Computed values

FeTi3TaO10 in C2/m
functional: r2SCAN+U
site magnetic moment (max.): 3.87 μ_B
magnetization: 0.00 T
lowest energy among non-FM spin configurations, referenced to FM: -116 meV per magnetic atom

orthorhombic K$_{3}$Mn$_{2}$H$_{2}$F$_{5}$ in Immm
functional: r2SCAN+rVV10
site magnetic moment (max.): 3.85 μ_B
magnetization: 0.00 T
lowest energy among non-FM spin configurations, referenced to FM: -63 meV per magnetic atom